Computed values

Ge2Si3 (C2/m), (001) surface, 5.3 Å film, hydrogen-capped
functional: MACE-MPA-0 (machine-learned potential)
γ (relative to bulk and molecular H₂): 0.297 J/m2

3C-SiC (110) surface (F4̄3m), H-passivated thin film, t = 4.7 Å
functional: DFT-PBE
γ (relative to bulk and molecular H₂): -0.083 J/m2

wurtzite SiGe (112̄0) surface (P6₃mc), H-passivated thin film, t = 3.9 Å
functional: PET-MAD-S 1.6 (machine-learned potential)
γ (relative to bulk and molecular H₂): 0.314 J/m2

Sn₂GeSi (112̄0) surface (R3m), H-passivated thin film, t = 8.5 Å
functional: PW91
remark: doubtful: it includes the strain energy of another functional's geometry
γ (relative to bulk and molecular H₂): 0.124 J/m2

SnGe (Imm2), (010) surface, 19.7 Å film, hydrogen-capped
functional: SevenNet-0 (machine-learned potential)
γ (relative to bulk and molecular H₂): 0.175 J/m2

Ge₃Si (112̄0) surface (P3m1), H-passivated thin film, t = 8.0 Å
functional: DFT-PBE
γ (relative to bulk and molecular H₂): 0.292 J/m2

Ge-I (311) surface, H-passivated thin film, t = 3.5 Å
functional: DFT-PBE
γ (relative to bulk and molecular H₂): 0.486 J/m2

GeSi₃ (001) surface (C2/m), H-passivated thin film, t = 20.0 Å
functional: DFT-PBE
γ (relative to bulk and molecular H₂): 0.503 J/m2

SnGe5 (C2/m), (110) surface, 7.9 Å film, hydrogen-capped
functional: LAK
remark: doubtful: it includes the strain energy of another functional's geometry
γ (relative to bulk and molecular H₂): 0.297 J/m2

SnGe2 (P-3m1), (11-20) surface, 6.4 Å film, hydrogen-capped
functional: DFT-PBE
γ (relative to bulk and molecular H₂): 0.363 J/m2

Ge₂Si (100) surface (Pmn2₁), H-passivated thin film, t = 5.9 Å
functional: PET-OMAD-S+D3(BJ) (machine-learned potential)
γ (relative to bulk and molecular H₂): 0.463 J/m2

SiSn (0001) surface (P6̄m2), H-passivated thin film, t = 21.1 Å
functional: PET-OMAD-S (machine-learned potential)
γ (relative to bulk and molecular H₂): 0.423 J/m2

SnSi2Ge3 (P3m1), (11-20) surface, 8.1 Å film, hydrogen-capped
functional: SevenNet-l3i5 (machine-learned potential)
γ (relative to bulk and molecular H₂): 0.378 J/m2

hexagonal diamond (C), (101̄0) face, H-passivated thin film, t = 4.3 Å
functional: r2SCAN+D4
remark: doubtful: it includes the strain energy of another functional's geometry
γ (relative to bulk and molecular H₂): -0.511 J/m2

SnSiGe2 (Pmn21), (100) surface, 6.2 Å film, hydrogen-capped
functional: MACE-MPA-0 (machine-learned potential)
γ (relative to bulk and molecular H₂): 0.250 J/m2

Si₃Ge₂Sn (112̄0) surface (P3m1), H-passivated thin film, t = 8.0 Å
functional: DFT-PBEsol
γ (relative to bulk and molecular H₂): 0.176 J/m2

diamond cubic Sn (110) surface, H-passivated thin film, t = 11.6 Å
functional: DFT-PBEsol
γ (relative to bulk and molecular H₂): 0.482 J/m2

GeSi5 (P3m1), (11-20) surface, 5.9 Å film, hydrogen-capped
functional: DFT-PBE
γ (relative to bulk and molecular H₂): 0.152 J/m2

Si (110) surface (Ia3̄), H-passivated thin film, t = 7.0 Å
functional: PET-OMat-S (machine-learned potential)
γ (relative to bulk and molecular H₂): 0.029 J/m2

GeSi₇ (010) surface (Cmm2), H-passivated thin film, t = 4.7 Å
functional: DFT-PBE
γ (relative to bulk and molecular H₂): 0.419 J/m2

GeSi₂ (001) surface (C2/c), H-passivated thin film, t = 12.9 Å
functional: PET-OMat-S (machine-learned potential)
γ (relative to bulk and molecular H₂): 0.105 J/m2

SnGe₄Si (112̄0) surface (P3m1), H-passivated thin film, t = 4.1 Å
functional: DFT-r2SCAN
remark: doubtful: it includes the strain energy of another functional's geometry
γ (relative to bulk and molecular H₂): 0.278 J/m2

Si₅C (100) surface (I4̄m2), H-passivated thin film, t = 5.4 Å
functional: DFT (LDA)
remark: doubtful: it includes the strain energy of another functional's geometry
γ (relative to bulk and molecular H₂): -0.471 J/m2

Sn₂SiGe₃ (112̄0) surface (P3m1), H-passivated thin film, t = 6.3 Å
functional: DFT-PBEsol
γ (relative to bulk and molecular H₂): 0.338 J/m2